First-principles data

Al2O9Rh4 in P-3c1, trigonal, (01-12) face / r2SCAN meta-GGA / surface energy: 1.67 J/m2
BiRbSe3Tl2 in P2_13, cubic, (111) face / r2SCAN+rVV10 / surface energy: 0.37 J/m2
O25P6Si5 in R-3, rhombohedral, (2-1-16) face / r2SCAN+rVV10 / surface energy: 1.31 J/m2
As2Se7Sr10 in P-1, triclinic, (010) face / r2SCAN meta-GGA (remark: may be polar) / surface energy: 0.73 J/m2